Calculated properties

amorphous phase of In-Ga-Zn-O with 3:1:1 cation stoichiometry, O atom (bonded to 2 In and 2 Zn; 2.84 Å from the defect) at an O vacancy holding one H (charge +1; as H on metal; the missing O was bonded to 2 In and 2 Zn; nearest metals Zn at 1.7 Å, Zn at 1.8 Å, In at 2.5 Å, In at 2.7 Å and Zn at 3.6 Å) by LAK on r2SCAN geometries (remark: such values missed their lab check; a learned potential made the glass) → ¹⁷O quadrupole coupling C_Q (eQV_zz/h) 2.79 MHz
transition state of nitrogen in-diffusion at the (100) surface of tungsten, 1.2 N/nm², most stable surface site ↔ most stable subsurface site within the top 2.15 Å by rev-vdW-DF2 → maximum host-atom displacement 0.48 Å, E_strain(host) 2.28 eV
amorphous In-Ga-Zn oxide (In:Ga:Zn = 2:1:3), O atom (bonded to 2 In and 2 Zn; 3.15 Å from the defect) at an O vacancy (charge +2; the missing O was bonded to 1 Ga and 3 Zn; nearest metals Zn at 2.3 Å, Zn at 2.4 Å, Zn at 2.6 Å, Ga at 3.0 Å and Zn at 3.4 Å) by LAK on r2SCAN geometries (remark: such values missed their lab check; a learned potential made the glass) → ¹⁷O quadrupole coupling C_Q (eQV_zz/h) 3.83 MHz
vapor-phase protolysis Rh(hfac)(CO)2 + HCOOH -> Rh(HCOO)(CO)2 + Hhfac, Hhfac: hexafluoroacetylacetone (enol), hfac: hexafluoroacetylacetonate by transition-state theory with Eckart tunneling on PBE0-D3(BJ)//ωB97X-D3(BJ) (remark: the same calculation in ωB97M-V missed its lab check on rates; part of the path wasn't followed, so the barrier may be higher) → decadic logarithm of the reaction rate constant in cm³ per molecule per second at 100 °C in the high-pressure limit -16.5, decadic logarithm of the reaction rate constant in cm³ per molecule per second at 200 °C in the high-pressure limit -15.9, decadic logarithm of the reaction rate constant in cm³ per molecule per second at 300 °C in the high-pressure limit -15.5, decadic logarithm of the reaction rate constant in cm³ per molecule per second at 400 °C in the high-pressure limit -15.2
zircon (ZrSiO4), N_O-N_O pair, charge -1, spin 1/2, about C1 symmetry, nucleus: Zr with 7 O at 2.12 to 2.35 Å and 1 N at 2.19 Å, 4.77 Å from the atom with the most spin by r2SCAN on HSE06 geometries (remark: this charge is never the stable one) → quadrupolar coupling constant of ⁹¹Zr 18.7 MHz, Voronoi spin population of the atom 0.012 electrons
ordered Ga0.5Al0.5Sb (space group P-4m2, #115), Ca_Ga center, ordered alloy, chemical potentials referenced to the elemental phases by r2SCAN+rVV10 with HSE06 band edges (remark: not checked against measurements) → E_form (E_F at midgap) 0.05 eV, lowest-formation-energy charge state at midgap -1 e
intermediate (INT) along the aqueous-phase pathway for Sn–O bond breaking by F⁻ in the Sn(OH)-OSnOH cluster model of SnO, 3 further explicit waters, etchant at 1 mol/L, a path on which the metal first binds the new group; at this point: with the bond whole and a new group other than water on the metal by ωB97M-V/SMD//B3LYP-D4 → bond order (Wiberg) of the Sn–O linkage to the departing fragment 0.46, partial charge on the central Sn from IAO population analysis 1.09 e, leaving-oxygen IAO charge -0.86 e, new-bond Sn–F Wiberg index 0.43
reaction MoH2Cp2* → MoHCp2* + H* on Mo(321) precovered with 10.8 NH per nm², simulation cell of 1.67 nm² in the surface plane by harmonic transition-state theory on RPBE//rev-vdW-DF2 (remark: a pose with a barely broken bond is lower; an adsorbed state may be short-lived; no saddle, as the path falls straight to the products; may be too fast, as any rise to the separated fragments isn't counted; the reactant is unbound in this method, so this means little) → log10(k_1/s⁻¹), forward step, T = 200 °C -13.5, log10(k_1/s⁻¹), forward step, T = 300 °C -9.2, log10(k_1/s⁻¹), forward step, T = 400 °C -6.2
reactant complex of the gas-phase oxidative addition Cu(hfac) + CH3CH2I → Cu(C2H5)(hfac)I, singlet; hfac: hexafluoroacetylacetonate by ωB97X-D3(BJ) → d(C–I) for the bond broken by the reaction 2.14 Å, MBO of the C–I bond that breaks in the reaction 0.99, separation of the copper and carbon atoms between which the reaction forms a bond 3.36 Å, Cu-C MBO (bond formed on reaction) 0.00, separation of the copper and iodine atoms between which the reaction forms a bond 2.45 Å, Cu-I MBO (bond formed on reaction) 0.66
monoclinic ZrO2, Si_Zr-O_i pair, charge -1, spin 1/2, about C1 symmetry, nucleus: O with 3 Zr at 2.09 to 2.15 Å, 2.66 Å from the atom with the most spin by r2SCAN on HSE06 geometries (remark: this charge is never the stable one) → nuclear quadrupole coupling constant of ¹⁷O 0.96 MHz, Voronoi spin population of the atom 0.015 electrons
H3PO4 + TiF3(NH2) → NH3 + TiF3(OP(O)(OH)2) in aqueous solution, 1 M undissociated species in pure water, implicit solvent only by ωB97M-V/C-PCM//B3LYP-D4 (remark: checked against only a few measurements) → G(products) − G(reactants) at 25 °C -37.9 kJ mol⁻¹
an extra Cl atom in amorphous Al60Ti40, mean over cells by r2SCAN on a learned potential's geometries (remark: a learned potential made the glass; too high, as those sites weren't relaxed in DFT) → median site energy of the other sites relative to the most stable site 1.93 eV